Simulation summary

crystal & space group & system & functional & computed smallest direct gap [eV] \\
\hline
CuHgSI & Pna2_1 & (100) slab, 10.6 Å film & r²SCAN & 1.317 \\
BaZnOS (barium zinc oxysulfide) & Pca2_1 & (100) slab, 12.5 Å film & sX-LDA & 2.724 \\